Compound; Space group; Theory; ΔHf [eV per atom]
Ba3Au; Immm; DFT-PBEsol; -0.36